{"formula": "gas-phase dissociative electron attachment e⁻ + MoO2(NMe2) → MoO(NMe2)⁻ + O", "xc": "PBE0-D3(BJ)//ωB97X-D3(BJ)", "remark": "not checked against measurements", "thermochemical threshold at 0 K [eV]": 5.81}
{"formula": "gas-phase dissociative ionization e⁻ + YMe2 → YMe + CH3⁺ + 2 e⁻", "xc": "r2SCAN-D4//ωB97X-D3(BJ)", "remark": "not checked against measurements", "thermochemical threshold at 0 K [eV]": 12.78}
{"formula": "the gas-phase dissociative ionization e⁻ + SiCpMe3 → SiCpMe2⁺ + CH3 + 2 e⁻", "xc": "ωB97M-V//ωB97X-D3(BJ)", "remark": "not checked against measurements", "thermochemical threshold at 0 K [eV]": 9.38}
{"formula": "fragmentation of gaseous W(PF3)2 into W(PF3) and PF3⁻ upon electron capture", "xc": "ωB97M-V//ωB97X-D3(BJ)", "remark": "not checked against measurements; a ground state's spin is unsure", "thermochemical threshold at 0 K [eV]": 2.03}
{"formula": "the gas-phase dissociative electron attachment e⁻ + HN3 → N2H⁻ (as loosely held pieces) + N", "case": "parent molecule: hydrazoic acid", "xc": "CCSD(T)//ωB97X-D3(BJ)", "remark": "not checked against measurements", "thermochemical threshold at 0 K [eV]": 3.10}
{"formula": "the gas-phase dissociative ionization e⁻ + MeOCH2CH2OMe → CH3OCH2CH2 + OCH3⁺ (rearranged) + 2 e⁻", "case": "parent molecule: 1,2-dimethoxyethane", "xc": "B2GP-PLYP-D3(BJ)//ωB97X-D3(BJ)", "remark": "this method's mean absolute error is over its lab check's limit", "thermochemical threshold at 0 K [eV]": 10.67}
{"formula": "the gas-phase dissociative electron attachment e⁻ + C2H3 → CH2 + CH⁻", "case": "parent molecule: vinyl radical", "xc": "CCSD(T)//ωB97X-D3(BJ)", "remark": "not checked against measurements", "thermochemical threshold at 0 K [eV]": 5.79}
{"formula": "polar dissociation of an isolated MnI(CO)3 molecule to Mn(CO)3⁺ and I⁻ by electron impact", "xc": "B2GP-PLYP-D3(BJ)//ωB97X-D3(BJ)", "remark": "not checked against measurements; a ground state's spin is unsure", "thermochemical threshold at 0 K [eV]": 7.29}
{"formula": "the gas-phase dissociative ionization e⁻ + PbOCl2 → PbOCl⁺ (rearranged) + Cl + 2 e⁻", "xc": "PBE0-D3(BJ)//ωB97X-D3(BJ)", "remark": "not checked against measurements", "thermochemical threshold at 0 K [eV]": 10.00}
{"formula": "gas-phase dissociative electron attachment e⁻ + Zr(NEtMe)4 → Zr(NEtMe)3 + NEtMe⁻", "xc": "PBE0-D3(BJ)//ωB97X-D3(BJ)", "remark": "not checked against measurements", "thermochemical threshold at 0 K [eV]": 3.17}
{"formula": "electron ionization of gaseous XeF with loss of a neutral fluorine atom to leave Xe⁺ + 2e⁻", "xc": "CCSD(T)//ωB97X-D3(BJ)", "remark": "not checked against measurements", "thermochemical threshold at 0 K [eV]": 12.07}
{"formula": "dissociative (e,2e) reaction of gas-phase TiHCl3 leading to neutral TiCl3 and the H⁺ ion", "xc": "r2SCAN-D4//ωB97X-D3(BJ)", "remark": "not checked against measurements", "thermochemical threshold at 0 K [eV]": 15.87}
{"formula": "gas-phase dipolar dissociation e⁻ + HfCl → Hf⁺ + Cl⁻ + e⁻", "xc": "CCSD(T)//ωB97X-D3(BJ)", "remark": "not checked against measurements; includes a large, rough spin-orbit shift; an atom's spin-orbit lowering may be too small", "thermochemical threshold at 0 K [eV]": 8.02}
{"formula": "the gas-phase dissociative ionization e⁻ + Sb(CF3) → Sb + CF3⁺ + 2 e⁻", "xc": "B2GP-PLYP-D3(BJ)//ωB97X-D3(BJ)", "remark": "not checked against measurements", "thermochemical threshold at 0 K [eV]": 11.05}
{"formula": "gas-phase dissociative ionization e⁻ + SiBr(OMe)2 → SiBr(OMe)⁺ + OCH3 + 2 e⁻", "xc": "r2SCAN-D4//ωB97X-D3(BJ)", "remark": "not checked against measurements", "thermochemical threshold at 0 K [eV]": 11.65}
{"formula": "dissociative ionization of gaseous LaBr2(NH2) to LaBr2⁺ + NH2 + 2e⁻ by electron impact", "xc": "CCSD(T)//ωB97X-D3(BJ)", "remark": "not checked against measurements", "thermochemical threshold at 0 K [eV]": 10.23}
{"formula": "dissociative (e,2e) reaction of gas-phase CrO2(OH) leading to neutral CrO(OH) and the O⁺ ion", "xc": "PBE0-D3(BJ)//ωB97X-D3(BJ)", "remark": "not checked against measurements; the double hybrid and the other functionals disagree", "thermochemical threshold at 0 K [eV]": 18.21}
{"formula": "gas-phase dissociative electron attachment e⁻ + tBuCOOH → CH3C(CH2)(CH3)C(O)OH⁻ (rearranged) + H", "case": "parent molecule: pivalic acid", "xc": "r2SCAN-D4//ωB97X-D3(BJ)", "remark": "not checked against measurements", "thermochemical threshold at 0 K [eV]": 1.22}
{"formula": "gas-phase dissociative ionization e⁻ + Sn(tBu)(NMe2) → Sn(tBu)⁺ + NMe2 + 2 e⁻", "xc": "ωB97M-V//ωB97X-D3(BJ)", "remark": "not checked against measurements", "thermochemical threshold at 0 K [eV]": 9.10}
{"formula": "gas-phase dissociative electron attachment e⁻ + TaMe5 → TaMe4⁻ + CH3", "xc": "r2SCAN-D4//ωB97X-D3(BJ)", "remark": "not checked against measurements", "thermochemical threshold at 0 K [eV]": 2.11}
{"formula": "the gas-phase dissociative ionization e⁻ + SiF3(OSiMe3) → SiF2(OSiMe3)⁺ (rearranged) + F + 2 e⁻", "xc": "B2GP-PLYP-D3(BJ)//ωB97X-D3(BJ)", "remark": "not checked against measurements", "thermochemical threshold at 0 K [eV]": 12.90}
{"formula": "the gas-phase dissociative ionization e⁻ + InMe3(SMe2) → InMe3⁺ + Me2S + 2 e⁻", "xc": "r2SCAN-D4//ωB97X-D3(BJ)", "remark": "not checked against measurements", "thermochemical threshold at 0 K [eV]": 8.36}
{"formula": "polar dissociation of an isolated HfH2Cl2 molecule to HfH2Cl⁺ and Cl⁻ by electron impact", "xc": "B2GP-PLYP-D3(BJ)//ωB97X-D3(BJ)", "remark": "not checked against measurements", "thermochemical threshold at 0 K [eV]": 9.44}
{"formula": "gas-phase dissociative ionization e⁻ + Ir(Me-amd)(CO) → Ir(Me-amd) + CO⁺ + 2 e⁻", "case": "Me-amd: N,N'-dimethylacetamidinato", "xc": "B2GP-PLYP-D3(BJ)//ωB97X-D3(BJ)", "remark": "not checked against measurements", "thermochemical threshold at 0 K [eV]": 17.43}